Calculated properties

## wurtzite GaN (space group P63mc), +5.4% shear strain between [0001] and [11-20]
PET-OMAD-S (machine-learned potential) results
energy relative to the unstrained structure: 8.977 meV per atom
σ_shear: 4.638 GPa

## ordered Sn0.1Ge0.1Si0.8 (space group R3m), -0.75% equibiaxial strain in (0001)
PET-OMAD-S (machine-learned potential) results
energy relative to the unstrained structure: 1.253 meV per atom
mean in-plane stress σ∥ (positive = tensile): -1.264 GPa